Simulation summary

| Crystal | Case | Theory | Remark | Helium–host closest-approach distance [Å] | CN of He |
|---|---|---|---|---|---|
| added helium atom in amorphous Ti₄₂Si₈N₅₀ | cell average, transition state limiting the easiest long-range path | r²SCAN | a learned potential made the glass | 1.88 | 3.3 |